GaGeSb (P-3m1), at 300 K; r2SCAN+rVV10; frequency below which heat is carried in 100 nm grains (50%) 65 cm-1; frequency below which heat is carried in 100 nm grains (90%) 124 cm-1
orthorhombic Sc3AlO6 (No. 36), T = 600 K; r2SCAN; frequency below which heat is carried in 100 nm grains (50%) 103 cm-1; frequency below which heat is carried in 100 nm grains (90%) 384 cm-1
Mg3Ta2O8 (C2/c), at 300 K; r2SCAN; frequency below which heat is carried in 100 nm grains (50%) 63 cm-1; frequency below which heat is carried in 100 nm grains (90%) 278 cm-1
orthorhombic KFeCl3 (No. 62), T = 300 K; r2SCAN+U; frequency below which heat is carried in 100 nm grains (50%) 50 cm-1; frequency below which heat is carried in 100 nm grains (90%) 129 cm-1